With G0W0 from r²SCAN+U, we obtain for tetragonal vanadyl molybdate (space group P4/n, No. 85) (using the Hubbard-U-corrected r2SCAN-rVV10 structure) a calculated least direct gap of 2.71 eV. Measurements on it find an optical gap of 0.9 eV (direct allowed extrapolation, lower of two edges, photoacoustic spectroscopy).
With PBE0, we obtain for alpha-lithium zinc phosphate a calculated least direct gap of 7.05 eV.
With PBE, we obtain for LiBa4Ta3O12 (space group P63mc) a calculated least direct gap of 3.23 eV.
Calculations on double perovskite lanthanum magnesium titanate with HSE06 yield a calculated least direct gap of 5.01 eV.
With G0W0 from HSE06, we obtain for orthorhombic ZnCs2Ge3Se8 (space group P212121, No. 19) (geometry: r2SCAN-rVV10) a calculated least direct gap of 3.06 eV. Measurements on it find a band gap of 2.31 eV (orthorhombic).
With PBE0, we obtain for orthorhombic silver chromate (at the r²SCAN equilibrium geometry) a calculated least direct gap of 3.30 eV.
With LC-ωPBE, we obtain for NbBr5 (space group P-1) (on the r2SCAN+rVV10 structure) a calculated least direct gap of 7.35 eV.
Calculations on monoclinic cupric oxide with HSEsol yield a calculated least direct gap of 2.72 eV.